First-principles data

With PBEsol, we obtain for a substitutional Bi impurity at the Mg site (BiMg) in MgO (in the q = +3 charge state) a distance from Bi to O (the 6 nearest O) of 2.10 Å and a stretching force constant between Bi and O (the 6 nearest O) of 11.3 eV/Å².

With binary-encounter-Bethe (BEB) theory on Hartree-Fock orbitals with an ωB97M-V threshold, we obtain for gaseous ScCl2(NEt2) (name: dichloro(diethylamido)scandium) (remark: not checked against measurements) a peak total electron-impact ionization cross section of 21.7 Å² and an electron energy at the peak of the ionization cross section of 74 eV.

Calculations on gaseous SiH2(NEt2)2 (name: bis(diethylamino)silane (BDEAS)) with binary-encounter-Bethe (BEB) theory on Hartree-Fock orbitals with an ωB97M-V threshold (remark: this method missed its lab check) yield a peak total electron-impact ionization cross section of 29.1 Å².

With PBEsol, we obtain for the band of the O-H stretch of weakly hydrogen-bonded OH bonded to Hf and Si (one mode per cell) at the reacting site after the step O-HfBr3* + NH3 → O-HfBr2(NH2)* + HBr (earlier: HfBr4 binds at O-H and loses Br as HBr) on OH-terminated α-cristobalite SiO₂(101) with 4.9 single Si-OH groups per nm² (slab model with a cell area of 1.6 nm²) (remark: not checked against measurements; another conformer than in r2SCAN+rVV10; the product may have lower forms) an infrared intensity (per cell, field normal to the surface) of 22 km/mol.